Simulation summary

PBEsol predicts that a neutral indium vacancy (V_In) in TaNbIn (I4mm) (27-atom cell, chemical potentials of the pure elements) has a defect formation energy of 3.28 eV. HSE06 predicts that a neutral nickel vacancy (V_Ni) in Ni3CuAl4 (Im-3m) (supercell size: 32 atoms) has a mean density of states in a window of roughly ±0.4 eV centred on E_F of 0.259 states/eV per atom. PET-OMAD-S (machine-learned potential) predicts that the (10-10) surface of AuBi2Sb (R-3m) (5.0 Å film) has a surface energy σ of 0.32 J m-2. LDA predicts that a sheet of GeBiTe3 (P-31m) (2 layers) has a conduction-band effective mass of 0.09 mₑ. LDA gives substitutional tellurium on the antimony site (Te_Sb) (site 3 of 4) in GaAl4AsSb4 (R3m) (1 out of 28) a calculated highest occupied to lowest unoccupied eigenvalue gap of 0.000 eV. r2SCAN-L gives the (110) strontium hexafluorogermanate surface (Fm-3m) (14.9-Å-thick slab) an E_vac − E_CBM of 2.69 eV. MS0 predicts that LiZrCuAu3 (R3m) (remark: doubtful: the cell and its end members may not have kept one structure) has an excess enthalpy over a mechanical mixture of F-43m LiZrCu4 and F-43m LiZrAu4 of -69.02 meV/atom. rev-vdW-DF2 predicts that HfZr2STe5 (Cm) has an atomic volume of 28.9 Å³ per atom.